At the r²SCAN level, an O atom (bonded to 2 In and 1 Zn at 1.97 to 2.21 Å) in a-InZnO (In:Zn = 2:1) (quenched, defect-free, sample ID 1) (remark: such values missed their lab check; a learned potential made the glass) shows a nuclear quadrupole coupling constant C_Q of ¹⁷O of -1.99 MHz and a quadrupole asymmetry parameter η of 0.74. At the scalar-relativistic CCSD(T) level, a two-atom system of uncharged Be and Zr in free space (lowest-lying state found, measured from the free-atom dissociation limit) (remark: not checked against measurements) shows an interatomic potential at 0.35 Å of 996.5 eV, an interatomic potential at 0.4 Å of 709.3 eV, an interatomic potential at 0.45 Å of 514.7 eV, an interatomic potential at 0.5 Å of 381.7 eV, an interatomic potential at 0.6 Å of 223.1 eV and an interatomic potential at 0.7 Å of 138.3 eV. At the r²SCAN+rVV10 level, the reaction Si-CH3 + H2 → Si-H + CH4 of one molecule with one Si-CH3 bond in organosilicate glass (SiCOH) with one methyl group to three Si (modelled as Si30C10O55H30) (at one 1.83 Å bond picked for a low product, with the attacked Si bonded to 3 O and 1 C, and the leaving C to 3 H and 1 Si at angles of 110°, 111° and 112° to the bond, in the product) (remark: the glass is a bond-switching model) shows a Bader charge on Si at the site of attack of 3.13 e and a Bader effective charge of the attacking H atom from the molecule of -0.66 e. At the r²SCAN level, copper (Cu) [#225] (biaxial tension, εxx = εyy, σzz = 0, z ⊥ (110)) (remark: past the first instability in r2SCAN) shows an in-plane Cauchy stress (σ1 + σ2)/2 under 8% biaxial strain of 17.1 GPa, an in-plane Cauchy stress (σ1 + σ2)/2 under 10% biaxial strain of 19.6 GPa, an in-plane Cauchy stress (σ1 + σ2)/2 under 12% biaxial strain of 21.5 GPa, an in-plane Cauchy stress (σ1 + σ2)/2 under 14% biaxial strain of 22.9 GPa, an in-plane Cauchy stress (σ1 + σ2)/2 under 16% biaxial strain of 23.9 GPa and an in-plane Cauchy stress (σ1 + σ2)/2 under 18% biaxial strain of 24.5 GPa. According to binary-encounter-Bethe (BEB) theory on Hartree-Fock orbitals with an ωB97M-V threshold, gaseous TiF4(NCMe) (name: (acetonitrile)tetrafluorotitanium) (remark: not checked against measurements; Hartree-Fock's electronic state may differ from DFT's) has a total electron impact ionisation cross-section at 200 eV of 10.6 Å², a total electron impact ionisation cross-section at 500 eV of 6.88 Å² and a total electron impact ionisation cross-section at 1000 eV of 4.36 Å². At the LAK on r²SCAN geometries level, an O atom (neighbours In at 2.13 Å (which has 5 O), Ga at 2.17 Å (5 O), In at 2.21 Å (5 O), In at 2.25 Å (6 O); 2.35 Å from the defect) at an O vacancy (charge +2; the missing O was bonded to 3 In and 1 Zn; nearest metals In at 2.2 Å, In at 2.4 Å, Zn at 2.5 Å, In at 2.5 Å and Zn at 3.1 Å) in amorphous InGaZnO4 (remark: such values missed their lab check; a learned potential made the glass) shows a nuclear quadrupole coupling constant C_Q of ¹⁷O of 3.61 MHz and a quadrupole asymmetry parameter η of 0.54. At the harmonic transition-state theory on rev-vdW-DF2 level, the reaction COH* → CO* + H* on Ni-terminated δ-Ni2Si(100) (axes b < a < c) (remark: this method missed its lab check on barriers) shows a log10 of the forward rate constant in s⁻¹ at 200 °C of 9.4, a log10 of the forward rate constant in s⁻¹ at 300 °C of 10.0, a log10 of the forward rate constant in s⁻¹ at 400 °C of 10.5 and a log10 of the reverse rate coefficient in s⁻¹ per surface site at 300 °C, for unit coverages of the reacting species of -5.4. According to ωB97M-V//ωB97X-D3(BJ), the gas-phase dissociation Pd(acac)2 → Pd(acac) + acac (acac: acetylacetonato) (remark: not checked against measurements) has a bond dissociation energy at 0 K of 3.32 eV. According to r²SCAN, Zn at the Ga position next to B at the Ga position in wurtzite gallium mononitride [#186] (charge -1, C1 symmetry, local vibrational mode: the 7th highest of 8, in a phonon gap) (remark: its lab check passed, but had no case like this) has a mode frequency (harmonic) of 461 cm^-1 and an ω_harm (defect B: ¹¹B → ¹⁰B) of 466 cm^-1. At the r²SCAN+rVV10 level, a T-phase (P4mm) PbTiO3 (001) layer between two grounded Cu (001) contacts (17 cation planes thick, ending in PbO, fcc Cu strained to fit the film, abrupt single-domain model, at the interface that the polarization points toward) (remark: not checked against measurements; the electrode is strained by up to 8.7%) shows a number of contacts per unit area between film Pb and electrode Cu atoms of 6.6 per nm², a minimum Pb(film)–Cu(electrode) interatomic distance d_min of 2.57 angstrom and a mean interfacial bond length between film Pb and electrode Cu of 2.57 angstrom. At the LDA on r²SCAN+rVV10 geometries level, an Sc_Al–O_N complex at the 180° domain wall lying in the (11-20) plane of wurtzite AlN (armchair-type inversion boundary, defect complex of charge +1 at fractional coordinates (0.333, 0.667, 0) and (0.333, 0.667, -0.5) of the nonpolar parent phase, one per 107 Å² of wall) (remark: not checked against measurements; uncorrected for its images' field, which can attract the wall) shows an Eb to the domain wall (positive if attractive) of 0.091 eV and an absolute difference in defect energy between the two domains of 0.275 eV. At the rev-vdW-DF2//r²SCAN+rVV10 level, the reaction Hf(OCH3)4* + 4 H* (on O) → Hf vacancy holding 4 H + Hf(OCH3)4(g) at a top Hf atom (originally bonded to 5 O) on bare amorphous HfO2 (1.19 nm² cell) (remark: not checked against measurements; a state may be metastable; one patch of a glass that a learned potential made) shows an energy cost of releasing the etch product from the surface into the gas phase of 2.83 eV.